Simulation summary

DFT-r2SCAN run on AlRhO3 in #12 finished: density = 5.60 g/cm³, energy above competing phases = 91 meV/atom, cohesive energy = 5.54 eV/atom
DFT-r2SCAN run on GeSb2 in #62 finished: density = 5.81 g/cm³, energy above competing phases = 70 meV/atom, cohesive energy = 2.92 eV/atom, states at Fermi level = 0.10 per eV per atom
DFT-r2SCAN run on Rb2PdH3Br3 in #157 finished: density = 3.80 g/cm³, energy above competing phases = 123 meV/atom, cohesive energy = 2.71 eV/atom
DFT-r2SCAN run on potassium hydride in #225 finished: density = 1.47 g/cm³, energy above competing phases = -85 meV/atom, cohesive energy = 1.88 eV/atom; vs observed: density = 1.43 g/cm³ (B1), cohesive energy = 88 kcal/mol
DFT-r2SCAN run on antiperovskite rubidium auride oxide finished: density = 4.67 g/cm³, energy above competing phases = 20 meV/atom, cohesive energy = 2.45 eV/atom
DFT-r2SCAN run on CaYAgS3 in R3m finished: density = 3.95 g/cm³, cohesive energy = 4.82 eV/atom
DFT-r2SCAN run on wolframite indium orthotantalate finished: density = 8.24 g/cm³, energy above competing phases = -58 meV/atom, cohesive energy = 6.25 eV/atom
DFT-r2SCAN run on DyCu2S2I in #164 finished: density = 5.58 g/cm³
DFT-PBEsol run on Nb3Te4 in #221 finished: density = 7.62 g/cm³, states at Fermi level = 1.09 per eV per atom
DFT-r2SCAN run on α-molybdenum monoboride finished: density = 8.61 g/cm³, energy above competing phases = -107 meV/atom, cohesive energy = 6.44 eV/atom, states at Fermi level = 0.31 per eV per atom; vs observed: density = 8.77 g/cm³ (α, tetragonal, theoretical density)
DFT-PBEsol run on PbZrS3 in Pnma finished: density = 5.65 g/cm³
DFT-r2SCAN run on LuAc2AlO6 in #225 finished: density = 9.47 g/cm³, energy above competing phases = 67 meV/atom, cohesive energy = 6.82 eV/atom
r2SCAN+rVV10 run on In2S3 in I41/amd finished: density = 4.57 g/cm³, energy above competing phases = -35 meV/atom, cohesive energy = 3.68 eV/atom; vs observed: density = 4.63 g/cm³ (β, 300 K), cohesive energy = 3.45 eV per atom (heats of formation)
r2SCAN+rVV10 run on ScIn3Cl6 in #14 finished: density = 3.60 g/cm³, energy above competing phases = 2 meV/atom, cohesive energy = 3.61 eV/atom
DFT-r2SCAN run on LiScAs2O7 in #5 finished: density = 3.80 g/cm³, energy above competing phases = 0 meV/atom, cohesive energy = 4.97 eV/atom
DFT-PBEsol run on Cs2TlIrCl6 in #225 finished: density = 4.93 g/cm³